Task: estimate the GGA-PBE result for cubic LiRhIn2 in Fm-3m, #225.
Answer: elastic stiffness c44 63.14 GPa, Poisson's ratio ν_H in the Hill approximation 0.319, longitudinal sound speed in the polycrystalline material 4.159 km s⁻¹, transverse elastic wave velocity in the polycrystal 2.144 km s⁻¹ and Debye temperature from elastic constants 276.4 K